Within r²SCAN, Rh interstitial in a-TiO2 (for q = +3, averaged over cells with only the lowest-energy site of each counted) (remark: this method missed its lab check; a learned potential made the glass) is found to have a shortest interatomic distance from Rh of 1.97 Å.
an extra Rh atom in amorphous silicon oxycarbide with 9% C and no H (charge +1, mean over cells' lowest sites) was studied in r²SCAN (remark: this method missed its lab check; the glass is a bond-switching model), where its shortest interatomic distance from Rh equals 2.15 Å.
an extra Rh atom in amorphous GeSe2 (charge +3, mean over cells' lowest sites) was studied in r²SCAN (remark: this method missed its lab check; a learned potential made the glass; the guest binds to a flaw of the glass in some cells), where its shortest interatomic distance from Rh equals 2.35 Å.